With rev-vdW-DF2, we obtain for the dissociation of adsorbed CF3CO into adsorbed CCF3 and O on O-precovered Ir(111) (5.8 O atoms per nm²) (surface cell area 1.03 nm²) (remark: the barrier may be too high, as the path starts above the reactants' lowest state) a d_TS(O-C), breaking bond of 1.86 Å, an imaginary frequency of the transition state (magnitude, rigid slab) of 485 cm-1, a net adsorbate charge at the transition state from Bader analysis of -0.87 e and a zero-point energy contribution to the forward activation barrier of -0.07 eV.
Calculations on the reaction CO2* → CO* + O* on Ni-terminated δ-Ni2Si(100) (axes b < a < c) precovered with 5.7 CO per nm² (surface cell area 1.05 nm²) with rev-vdW-DF2 (remark: the layer rearranges into a higher form than its reference, and a lower one may exist) yield a d_TS(O-C), breaking bond of 1.67 Å, an imaginary frequency of the transition state (magnitude, rigid slab) of 439 cm-1, a net adsorbate charge at the transition state from Bader analysis of -1.22 e and a zero-point energy contribution to the forward activation barrier of -0.07 eV.